First-principles data

1. MgY3N [Pm-3m], neutral O interstitial, 40-atom cell: DFT (r2SCAN) mean density of states in a window of roughly ±0.4 eV centred on EF 0.711 states/eV per atom